Compound, Symmetry, Method, Static index of refraction (electronic only), Electronic part of the relative permittivity (εel), RI at 589 nm, Birefringence Δn at long wavelengths, Δn at 589 nm, Optical absorption edge at 1 μm⁻¹ (direct transitions only) [eV]
Te2I, Pnma, r2SCAN+rVV10 shifted to the HSE06 gap, 3.88, 15.1, 5.23, 1.367, 2.847, 1.13